DFT results

[DFT-PBEsol] ordered Ge₁.₅Si₁.₅N₄ in Pm, -3% biaxial strain in the (001) plane: atomic volume = 11.2 Å³ per atom
[GFN1-xTB (tight binding)] CuAgCl2 in P-4m2 (remark: doubtful: it relaxed to a cell whose proportions differ from the given one's by over 8%; without LO-TO splitting): highest Γ-point phonon frequency = 239 cm-1
[DFT-PBEsol] germanium carbide in P3m1, -3% biaxial strain in the (0001) plane: wavenumber of the lowest-lying optical phonon at the Brillouin zone centre (negative if imaginary) = 101.6 cm-1
[SevenNet-l3i5+D3(BJ) (machine-learned potential)] ordered Ge₀.₅Si₀.₅O₂ in Cmmm (remark: without LO-TO splitting): highest Γ-point phonon frequency = 873 cm-1
[PET-MAD-S 1.6 (machine-learned potential)] ZrMoCS in P-6m2, +1% biaxial strain in the (0001) plane: strain-induced change in total energy = 2.552 meV atom⁻¹, average of the two in-plane principal stresses (tension taken as positive) = 2.889 GPa
[DFT-PBEsol] Cr₄ZnSnC₂ in P6̄m2: magnetic moment = 0.16 μB/atom
[TPSS] Pt₃In₃BC in Amm2 (remark: doubtful): density of states within about 0.2 eV of the Fermi energy = 0.337 states/eV per atom
[DFT (LDA)] scandium monoarsenide in Fm3̄m, on the lattice of ScSb: density of states within about 0.2 eV of the Fermi energy = 0.140 states/eV per atom, Hill shear modulus = 35.14 GPa, aggregate Young's modulus Y (VRH) = 80.32 GPa, elastic stiffness coefficient c11 = 75.14 GPa, elastic stiffness coefficient c12 = 18.67 GPa, elastic stiffness coefficient c44 = 40.67 GPa